{"formula": "AsS", "sg": "C2/m", "case": "Br substituting for S, 1 in 24", "xc": "r2SCAN+D3(BJ)", "mean density of states in a window of roughly ±0.4 eV centred on EF [states/eV per atom]": 0.152}
{"formula": "A15 Nb3Pt", "sg": "Pm-3n", "case": "Li substituting for Nb, 1 in 24", "xc": "DFT-PBEsol", "mean density of states in a window of roughly ±0.4 eV centred on EF [states/eV per atom]": 0.958}
{"formula": "tetragonal NiTbBC", "sg": "#129", "xc": "hybrid DFT (HSE06)", "mean density of states in a window of roughly ±0.4 eV centred on EF [states/eV per atom]": 0.153, "electron spin polarization in an energy window around EF [%]": 11.66, "largest on-site spin moment [Bohr magnetons]": 5.951}
{"formula": "orthorhombic FeCrW", "sg": "#74", "case": "niobium-for-tungsten substitution, substituted fraction x = 1/12", "xc": "SOGGA", "mean density of states in a window of roughly ±0.4 eV centred on EF [states/eV per atom]": 1.214}
{"formula": "tetragonal GaMnSi", "sg": "#139", "xc": "DFT-PBEsol", "mean density of states in a window of roughly ±0.4 eV centred on EF [states/eV per atom]": 0.661}
{"formula": "hexagonal InNi2CoSb", "sg": "#187", "xc": "DFT (r2SCAN)", "mean density of states in a window of roughly ±0.4 eV centred on EF [states/eV per atom]": 0.773}
{"formula": "Ca4MgAu", "sg": "F-43m", "case": "Cu substituting for Mg, 1 in 4", "xc": "hybrid DFT (HSE06)", "mean density of states in a window of roughly ±0.4 eV centred on EF [states/eV per atom]": 0.699}
{"formula": "orthorhombic Ni4PtLa2Sb3", "sg": "#21", "case": "cadmium-for-antimony substitution (5-fold site), substituted fraction x = 1/9", "xc": "optB88-vdW", "mean density of states in a window of roughly ±0.4 eV centred on EF [states/eV per atom]": 0.721}